First-principles data

Within PET-OMat-S (machine-learned potential), Ag<sub>2</sub>GaBS<sub>4</sub> in I-4 is found to have a G<sub>VRH</sub> of 21.32 GPa, a Young's modulus E in the Hill approximation of 58.21 GPa, an elastic modulus C<sub>11</sub> of 100.9 GPa, an elastic modulus C<sub>12</sub> of 61.09 GPa, an elastic modulus C<sub>13</sub> of 60.80 GPa and an elastic modulus C<sub>33</sub> of 84.09 GPa.
Within HSE12s, Ge<sub>3</sub>C in P-3m1 (in the unit cell of Si<sub>3</sub>C) is found to have a computed E<sub>gap</sub> of 0.00 eV.
Ba<sub>2</sub>BiSbO<sub>2</sub>Te<sub>3</sub> in Cm was studied in r²SCAN-L, where its electron effective mass equals 0.30 mₑ.
Within TM, Cs<sub>2</sub>SnCl<sub>4</sub>IBr in I4mm is found to have an electron effective mass of 0.42 mₑ.
AlGa<sub>3</sub>SnAs<sub>2</sub>Se in Cm was studied in DFT-PBEsol, where its electron effective mass equals 0.04 mₑ.
Within DFT-PBEsol, RhIn<sub>2</sub> in I4/mcm is found to have a compression modulus of 96 GPa.
NaLi<sub>2</sub>InP<sub>2</sub> in P-3m1 was studied in hybrid DFT (HSE06), where its computed smallest direct gap equals 1.372 eV.
Cd<sub>4</sub>HgSeTe<sub>4</sub> in I-4 was studied in r²SCAN+rVV10 (remark: doubtful: it includes the strain energy of another functional's geometry), where its formation energy from the elements equals -0.47 eV/atom.